Computed values

β-phase Si$_3$N$_4$ (10-10) surface with areal densities of 4.5 NH$_2$/nm² and 4.5 NH/nm², band of the symmetric C-H stretch of CH3 bonded to N (the lower in wavenumber of 2 such; one mode per cell) at the reacting site after the step N-H* + Hf(NMe2)4 → N-Hf(NMe2)3* + HNMe2, cell area 1.3 nm² / DFT-PBEsol (remark: not checked against measurements; the product may have lower forms) / infrared intensity (per cell, field normal to the surface) 0.1 km/mol
2×2 adatom structure of clean Si(111), band of the antisymmetric Ge-H stretch of GeH3 bonded to Si (4 modes per cell) at the reacting site after the step Ge2H6(g) → GeH3* + GeH3* (at an adatom and the nearest rest atom (bare Si and bare Si)), cell area 1.5 nm² / DFT-PBEsol (remark: not checked against measurements; the product may have lower forms; rough, from few k-points) / infrared intensity (per cell, summed over both in-plane directions) 610 km/mol
hydroxylated α-cristobalite SiO$_2$(101) (single silanols, 4.9 OH/nm²), band of the O-C stretch of CH2 bonded to C and O (mixed with the C-C stretch of CH3 bonded to C; one mode per cell) at the reacting site after the step O-H* + SiMe3(OEt) → O-SiMe2(OEt)* + CH4, cell area 1.6 nm² / DFT-PBEsol (remark: not checked against measurements; the product may have lower forms; rough, from few k-points) / infrared intensity (per cell, summed over both in-plane directions) 190 km/mol
amorphous InGaZnO4 with 6.9 OH per nm², band of the wag of SiH2 bonded to two O (one mode per cell) at the reacting site after the step O-SiH2(NEt2)* + H2O → O-SiH2(OH)* + HNEt2 (earlier: SiH2(NEt2)2 binds at O-H and loses NEt2 as HNEt2), 1.2 nm² cell / rev-vdW-DF2 (remark: not checked against measurements; one small patch, and a learned potential made the glass; the product may have lower forms) / infrared intensity (per cell, field normal to the surface) 0.5 km/mol